Calculated properties

a-SiO2 (4.1 OH/nm²), band of the O-H stretch of hydrogen-bonded OH bonded to Si (the higher in wavenumber of 2 such; one mode per cell) at the reacting site after the step O-H* + O-Ru(C5H5)* → (O)2Ru* + CpH (earlier: RuCp2 binds at O-H and loses Cp as CpH), 1.5 nm² cell by PBEsol (remark: one small patch, and a learned potential made the glass; the product may have lower forms) -> average bond length for the stretching mode 0.986 Å